formula; system; functional; remark; direct nonradiative multiphonon electron capture cross section at room temperature, initial charge state -1 [cm²]; direct nonradiative multiphonon electron capture cross section at T = 150 K, initial charge state -1 [cm²]; direct nonradiative multiphonon electron capture cross section at T = 450 K, initial charge state -1 [cm²]; electron trapping coefficient at room temperature via direct multiphonon emission, trap charge state -1 prior to capture [cm³/s]; local Arrhenius activation energy of the electron-capture cross-section σn at about 300 K, trap charge -1 before capture [eV]
4H-SiC; pair made of the fluorine interstitial and an aluminum atom occupying a silicon lattice site, Si(h) site, total magnetization 1 μ_B (q = -1) and 0 μ_B (q = -2); HSE06 + one-dimensional multiphonon theory; "one charge is never the lowest (negative U); the pair isn't bound at some charges; such values missed their lab check badly, and real capture can be far faster"; 1.6e-19; 1.2e-20; 7.4e-19; 3.1e-12; 0.10